Calculated properties

- AlCdInO4 (R3m), at 7.5 GPa: DFT (r2SCAN) hole eff. mass (directional harmonic avg.) 2.489 m₀